Simulation summary

MoCo in P4/mmm by DFT (r2SCAN) → volume 13 Å³/atom
HfNi2Si2 in I4/mmm by DFT-PBEsol → basal-plane ρe-ph at 300 K 15.28 uOhm cm, c-axis electron-phonon resistivity at 300 K 8.508 uOhm cm, e-ph coupling constant 0.289, electron mean free path at 300 K 8.692 nm
ScMnFe2Co2 in Imm2 by hybrid DFT (HSE06) (remark: doubtful: it relaxed to a cell whose proportions differ from the given one's by over 8%) → calculated electronic band gap 0.0 eV
ScCu3Al2O6 in P-3m1 by DFT (r2SCAN) → volume 11 Å³/atom
Ba4GeP in P4/mmm by HISS (remark: without LO-TO splitting) → maximum zone-center phonon frequency (no LO-TO splitting) 190 1/cm
B3GaSb4 in P3m1 by DFT (LDA) → volume 20 Å³/atom
PtNiSi in P3m1 by r2SCAN+SOC → density of states N(E) averaged over approximately EF ± 0.2 eV 0.369 states/eV per atom
IrNiSi2 in Pmm2 by DFT (r2SCAN) → heat of formation -0.5 eV atom⁻¹
SrCaLa2Au in P4/mmm by DFT (r2SCAN) → calculated electronic band gap 0.0 eV
NbW in Cmmm by DFT (r2SCAN) → heat of formation 0.0 eV atom⁻¹
SnCdTe2 in P3m1, (0001)-plane biaxial strain: -1.5% by r2SCAN+rVV10 (remark: without LO-TO splitting) → maximum zone-center phonon frequency (no LO-TO splitting) 177 1/cm
MgZn5O6 in P31m by rigid-ion Morse (force field) → bulk modulus B 145 GPa
Ga2AlAs3 in C222_1 by DFT (LDA) (remark: without LO-TO splitting) → maximum zone-center phonon frequency (no LO-TO splitting) 368 1/cm
Cr3WSb8 in P422, (110)-plane biaxial strain: -1.2% by PET-OMat-S (machine-learned potential) → lowest optical-branch frequency at the BZ center (negative for an imaginary mode) 59.48 1/cm
B2NP in P-4m2, at a pressure of 8 GPa by hybrid DFT (HSE06) (remark: without LO-TO splitting) → maximum zone-center phonon frequency (no LO-TO splitting) 984 1/cm
Ni3AuIn8 in Pm-3m by DFT (LDA) (remark: doubtful) → E_mix (ref. AuIn2 and NiIn2, both Fm-3m) 9.160 meV per atom
MnCoPtNi in Pmmm, (001)-plane biaxial strain: +1.5% by MACE-MPA-0 (machine-learned potential) → volume 13 Å³/atom
Y2Se3 in C2/c by DFT-PBEsol → electron effective mass m* 0.34 m_0
ThNBr in P4/nmm by DFT-PBEsol (remark: doubtful: it relaxed to a cell whose proportions differ from the given one's by over 8%) → calculated electronic band gap 2.4 eV
ordered Hg0.5Zn0.5S0.75Se0.25 in P3m1 by DFT-PBEsol → Hill shear modulus 19.63 GPa, Young's modulus (Voigt–Reuss–Hill average) 53.31 GPa, C11 84.18 GPa, C12 47.11 GPa, C13 46.23 GPa, C33 124.7 GPa
CoAl4 in I4/m by DFT-PBEsol → bulk modulus B 122 GPa
NaCl-type InSe, ε_[001] = +1%, uniaxial by hybrid DFT (HSE06) (remark: without LO-TO splitting) → maximum zone-center phonon frequency (no LO-TO splitting) 93 1/cm [lab value: unstrained InSe (γ (3R), R3m): highest zone-centre phonon = 225 cm⁻¹ (single crystal, A1 nonpolar mode, Raman scattering)]
YGa2AlN4 in Pmm2 by DFT-PBEsol → harmonic mean of the directional hole effective masses 1.922 m_0, Hill shear modulus 59.22 GPa, Young's modulus (Voigt–Reuss–Hill average) 157.8 GPa, VRH Poisson's ratio 0.332, vL (polycrystal) 6.749 km/s
YGaN2 in I-42d by DFT-PBEsol (remark: doubtful: the cell is unstable against strain in DFT) → C11 364.9 GPa, C12 114.7 GPa, C13 105.7 GPa, C33 105.1 GPa, C44 62.60 GPa
CuInSiTe4 in I-4 by DFT-PBEsol → C13 26.93 GPa, C33 42.02 GPa, C44 25.65 GPa, VRH Poisson's ratio 0.275, vL (polycrystal) 3.091 km/s, polycrystalline shear wave velocity 1.722 km/s
Pb2MnO2Cl2 in I4/mmm by rVV10 → density of states N(E) averaged over approximately EF ± 0.2 eV 0.305 states/eV per atom, DOS spin polarization near EF -56.27 %, Hill shear modulus 21.99 GPa, Young's modulus (Voigt–Reuss–Hill average) 58.07 GPa, C11 87.79 GPa, C12 59.70 GPa
Pb6CdSTe6 in R3m, +1.5% biaxial strain in the (0001) plane by GFN1-xTB (tight binding) → strain energy Es 2.797 meV per atom, average of the two in-plane principal stresses (tension taken as positive) 1.037 GPa
NiCuGaAl in F-43m by GAM (remark: without LO-TO splitting) → maximum zone-center phonon frequency (no LO-TO splitting) 303 1/cm
In2AlAsSb2 in P3m1, (0001)-plane biaxial strain: +2%, cell clamped out of plane by hybrid DFT (HSE06) → strain energy Es 9.256 meV per atom, average of the two in-plane principal stresses (tension taken as positive) 2.300 GPa
BeO2 in Pa-3, (001)-plane biaxial strain: +2% by DFT (r2SCAN) → lowest optical-branch frequency at the BZ center (negative for an imaginary mode) 229.5 1/cm, ⟨ε∞⟩ 3.512, orientationally averaged refractive index in the long-wavelength limit 1.874
ordered Cd0.4Zn0.6S0.4Se0.6 in R3m by PET-OMat-S (machine-learned potential) (remark: without LO-TO splitting) → maximum zone-center phonon frequency (no LO-TO splitting) 306 1/cm
GeSi3C6 in Cm, at 15 GPa by DFT-PBEsol → density of states N(E) averaged over approximately EF ± 0.2 eV 0.166 states/eV per atom